Simulation summary

formula, case, functional, remark, result
non-crystalline HfO₂ confined between the (001) faces of two TaN electrodes, O atom (bonded to 4 Hf at 2.12 to 2.29 Å; 4.1 Å into the amorphous HfO2 from the electrode's outer plane) in a stack, r2SCAN ΔSCF, atoms' shifts narrowly missed their lab check; one small model of the interface; the oxide's binding energies are probably too high, "core-level O 1s binding energy (from the Fermi level, calibrated to one measured line) 531.68 eV"
amorphous InGaZnO₄ with 6.9 OH groups/nm², "surface O atom (bonded to H, In and Zn; donating an H bond to O; 0.5 Å below the surface's top heavy atom)", HSE06 ΔSCF on r2SCAN+rVV10 geometries, "its lab check passed, but had no case like this; one small patch, and a learned potential made the glass; the surface is metastable, as it has a lower form", "core-level O 1s binding energy (from the vacuum level, calibrated to one measured line) 535.84 eV; core-level O 1s binding-energy shift (relative to the substrate's own line) 1.31 eV"
α-quartz SiO2(0001) with 9.7 geminal silanols per nm², "surface O atom (bonded to Si, and to W of the adsorbate; accepting an H bond from O; 0.3 Å above the adsorbate-free surface's top heavy atom) beside reacted W(NtBu)2(NMe2)2 (turned into C12H31N4W (with H from the slab, on O)), coverage 0.70 per nm²", PBEsol ΔSCF on r2SCAN+rVV10 geometries, "its lab check passed, but had no case like this; other products may be lower", "core-level O 1s binding energy (from the vacuum level of the adsorbate-free surface, calibrated to one measured line) 536.33 eV; core-level O 1s binding-energy shift (relative to the substrate's own line) -1.65 eV"
"α-Al₂O₃ (0001) (hydroxylated, bridging OH: 15.3 nm⁻²)", "O atom (in CH3O3S, which has no bond to the surface; bonded to S; accepting 2 H bonds from O) of reacted MeSO3H (split into CH3O3S (with no bond to the surface) and H (on O)), adsorbate coverage of 0.73 per nm²", r2SCAN ΔSCF on r2SCAN+rVV10 geometries, "its lab check passed, but had no case like this; other products may be lower", "core-level O 1s binding energy (from the vacuum level of the adsorbate-free surface, calibrated to one measured line) 536.14 eV; core-level O 1s binding-energy shift (relative to the substrate's own line) 1.90 eV; initial-state part of the O 1s shift (relative to the substrate's own line) 1.40 eV; final-state (screening) part of the O 1s shift (relative to the substrate's own line) 0.50 eV"